Calculated properties

[SevenNet-l3i5 (machine-learned potential)] HfCo3 in Pm-3m: compression modulus = 177 GPa
[DFT-r2SCAN] LiZn2AlSe4 in I-4: compression modulus = 54 GPa
[PET-MAD-S 1.6 (machine-learned potential)] BaZrN2 in I-42d: compression modulus = 86 GPa
[DFT-PBEsol] Fe3GaAl2 in P4/mmm: compression modulus = 192 GPa
[PET-OMAD-S (machine-learned potential)] Hf5VC6 in C2/m: compression modulus = 238 GPa
[DFT-r2SCAN] Hf6Bi2As in P-62m, on the lattice of Hf6Sb2As: compression modulus = 141 GPa
[PET-OMat-S (machine-learned potential)] A15 Nb3Ge in Pm-3n: compression modulus = 161 GPa
[PET-MAD-S 1.6 (machine-learned potential)] Ba4Sn2SO7 in C2/m: compression modulus = 88 GPa
[Stillinger-Weber (force field)] Cd5Hg2S7 in R3m: compression modulus = 63 GPa
[EAM (force field)] FePdNi6 in P-6m2: compression modulus = 150 GPa
[DFT-r2SCAN] W2Ru5Ir in Amm2: compression modulus = 343 GPa
[DFT-PBEsol] BeAg2GeS4 in I-42m: compression modulus = 74 GPa
[rigid-ion Morse (force field)] Ca2MgO3 in Immm: compression modulus = 128 GPa
[DFT-PBEsol] RuCuF6 in P-31c: compression modulus = 38 GPa
[MACE-MPA-0 (machine-learned potential)] Hf2VIn in P4/mmm: compression modulus = 115 GPa
[DFT-r2SCAN] La2ScTe in R-3m: compression modulus = 39 GPa